Within GGA-PBEsol, SnSi2Ge3 in I-4m2, No. 119 (+3% (001) biaxial strain) is found to have a lattice constant a of 4.166 Å, a lattice constant c of 16.75 Å, a density of 4.487 g/cm³, a mean distance to the nearest neighbour of 2.482 Å, a shortest distance from Ge to its first shell of neighbours of 2.454 Å and a longest distance from Ge to its first shell of neighbours of 2.614 Å.

Within PBE+D3(BJ), AlTaAs2I2 in Pm (at 1 GPa) is found to have a lattice constant a of 6.057 Å, a lattice constant b of 3.692 Å, a lattice constant c of 6.651 Å, a density of 6.835 g/cm³, a mean distance to the nearest neighbour of 2.634 Å and a mean distance from the Al site to its 3 nearest neighbours of 2.533 Å.